the gas-phase dissociative electron attachment e⁻ + MoCl(PMe3) → Mo(PMe3)⁻ (as loosely held pieces) + Cl by CCSD(T)//ωB97X-D3(BJ) (remark: not checked against measurements) -> 0 K thermochemical limit for the reaction 4.54 eV